First-principles data

tetragonal Si₈BC₆N (space group P-42m, no. 111); r2SCAN meta-GGA; net magnetic moment μ: 0.0 μB/atom
triclinic Ta₃VSb₁₂O₃₂ (space group P1, no. 1); HSEsol; net magnetic moment μ: 0.0 μB/atom
MgSO4 (space group Pnma); PBE0; net magnetic moment μ: 0.0 μB/atom
tetragonal KLa₂Au₄ (space group I4/mmm, no. 139); DFT (PBEsol); net magnetic moment μ: 0.0 μB/atom